DFT results

methylated a-SiO2 slab modeling SiOCH, bearing 2.8 Si-CH3 groups and 1.4 OH groups per nm², reaction O-H* + HfCl4 → O-HfCl3* + HCl at a full inhibitor layer of bis(dimethylamino)dimethylsilane (bound by SiMe2(NMe2)2 + H* → SiC4H12N* + C2H7N; 0.7 per nm²), 1.45 nm² cell, gas at 10 Pa
functional: transition-state theory on r²SCAN+rVV10
remark: not checked against measurements; one patch of a glass that a learned potential made; the slab may have a lower form; with estimated vibrations
log10 k in s⁻¹ for the product desorption step at 250 °C: 11.4
log10 of the reaction probability at 250 °C: -5.7